Crystal	Space group	Theory	Incompressibility [GPa]
monoclinic ordered Ta0.5Nb0.5P	Pc	MACE-MPA-0 (machine-learned potential)	214